Simulation summary

crystal, symmetry, case, method, remark, result
MgS3Se3Zn5, "P3m1, trigonal", -, evGW0@PBEsol, -, calculated smallest direct gap 2.966 eV
AlIn2Zr, "I4/mmm, tetragonal", -, PBEsol+SOC, doubtful: it includes the strain energy of another functional's geometry, energy of formation -0.33 eV/atom
ordered BaZnSi0.5Sn0.5, "P-6m2, hexagonal", -, HSE, -, calculated band gap 0.00 eV
In6N8SnZn, "P-42m, tetragonal", -, PET-OMat-S (machine-learned potential), -, shear modulus (Hill average) 57.20 GPa; Young's modulus (Hill average) 148.0 GPa; elastic constant C11 166.3 GPa; elastic constant C12 97.93 GPa; elastic constant C13 96.78 GPa; elastic constant C33 160.1 GPa
Ni2ScZr, "P4/mmm, tetragonal", -, GGA-PBEsol, -, density of states within about 0.2 eV of the Fermi level 0.964 states/eV per atom; mean Fermi velocity 3.849 10⁵ m/s; shear modulus (Hill average) 43.48 GPa; Young's modulus (Hill average) 116.7 GPa; elastic constant C11 172.7 GPa; elastic constant C12 90.94 GPa
Bi4CdGa4Se, "R3m, rhombohedral", -, GGA-PBEsol, -, energy of formation -0.06 eV/atom
Cu8O3Se, "F-43m, cubic", -, MACE-MPA-0+D3(BJ) (machine-learned potential), -, volume 15.0 Å³/atom
Be3S5SeZn3, "P3m1, trigonal", biaxially strained by -1% in the (0001) plane, MGGAC, -, calculated band gap 2.87 eV
CaGeIn, "C2/m, monoclinic", -, GGA-PBEsol, -, energy of formation -0.49 eV/atom
AsNi5Si, "P4/mmm, tetragonal", -, GGA-PBEsol, -, elastic constant C33 254.0 GPa; elastic constant C44 108.2 GPa; Poisson's ratio (Hill average) 0.337; longitudinal speed of sound in a polycrystal 6.119 km/s; transverse speed of sound in a polycrystal 3.037 km/s; elastic Debye temperature 449.9 K
Li3As, Pm-3n, on the lattice of Li3P, vdW-DF3-opt1, -, calculated band gap 0.97 eV
AgLiSi2Sr, "I-4m2, tetragonal", lattice parameters set to SrAgCuSi2 values, r²SCAN, -, calculated band gap 0.00 eV